Simulation summary

triclinic P2 Si1 Zr1 (P1, No. 1) was studied in PBEsol, where its N(E) within ~0.4 eV of EF equals 0.080 states/eV per atom.
The (101) surface of Rh5Ni4 (I4/mmm) (6.6 Å film) was studied in PBEsol, where its N(E) within ~0.2 eV of EF equals 1.772 states/eV per atom, its spin polarization P close to the Fermi level equals -2.29 % and its highest spin magnetic moment among all atomic sites equals 0.507 μB.
Within r²SCAN, a neutral Mo antisite on the Mn site in cubic Al1 Mn2 Mo1 (Fm-3m, No. 225) (vs. pure elements, 32 atoms/cell) (remark: doubtful) is found to have a formation energy of 0.29 eV.
monoclinic Ba4 Ca2 Fe1 Ru1 Se12 (C2/m, No. 12) was studied in r²SCAN, where its net magnetization equals 0.20 Bohr magnetons per atom.
Within rVV10, Sn substituting for Se in cinnabar-type mercury(II) selenide (on 1 of 12 sublattice sites) is found to have a substitution energy of 1.05 eV.
A neutral vacant In site (site 2 of 4) in triclinic In2 P1 Sb1 (P1, No. 1) (supercell size: 32 atoms) was studied in LDA, where its calculated highest occupied to lowest unoccupied eigenvalue gap equals 0.000 eV.
Within EAM (force field), a (100)-oriented surface of tetragonal Cu1 Pt2 Ti1 (I4/mmm, No. 139) (5.8-Å-thick slab) is found to have a surface formation energy of 2.13 J/m2.
Within PET-MAD-S 1.6 (machine-learned potential), tetragonal Ag1 In8 (I4/mmm, No. 139) is found to have an elastic stiffness constant C44 of 1.97 GPa, a Poisson's ratio (Hill) of 0.475, a longitudinal acoustic velocity (polycrystalline average) of 2.504 km s⁻¹, a polycrystalline shear wave velocity of 0.549 km s⁻¹ and a Debye characteristic temperature from elastic data of 64.13 K.